Q: What does DFT (LDA) give for Hg2Zn8S2Te3Se5 (C2)?
A: The me* is 0.07 m0.

Q: What does DFT-HSE06 give for a neutral vacancy on the S sublattice (V_{S}) (site 1 of 6) in CdHg3Zn2S6 (P3m1) (supercell of 36 atoms)?
A: The computed largest spacing between adjacent energy levels near the Fermi level is 1.430 eV and the computed HOMO-LUMO gap is 1.430 eV.